* scandium nitride (Sc5N4) (R-3m, no. 166): DFT-LDA (remark: doubtful: it includes the strain energy of another functional's geometry) formation energy -2.1 eV/atom
* CuCN (P6mm, no. 183), cell parameters taken from AuCN: rev-vdW-DF2 computed smallest direct gap 1.781 eV
* 2H-SnS2 (P-3m1): HSE06+D3(BJ) computed band gap 2.3 eV; vs measured: band gap 2.1 eV (berndtite)
* Na5BiF8 (C2/m): r2SCAN meta-GGA (remark: doubtful) hole mass (harmonic mean over directions) 5.463 m_e
* Zr-Cu-Pd-Al compound ZrCuPdAl (F-43m, no. 216): PET-MAD-S 1.6 (machine-learned potential) shear modulus (Hill average) 38.21 GPa, Young's modulus (Hill average) 105.2 GPa, elastic constant C11 181.9 GPa, elastic constant C12 121.8 GPa, elastic constant C44 44.91 GPa, Poisson's ratio (Hill average) 0.376
* KBrCl2 (R-3m, no. 166): DFT (PBEsol) formation energy -1.1 eV/atom
* Ta-Co-Al compound Ta2CoAl3 (R-3m, no. 166), uniaxial [11-20] strain of +1%: DFT (PBEsol) lowest optical phonon at the zone centre (negative if imaginary) 102.1 cm⁻¹
* La-Pd-Ga compound LaPdGa5 (P4/mmm, no. 123): MS1 (remark: doubtful) density of states within about 0.2 eV of the Fermi level 0.417 states/eV per atom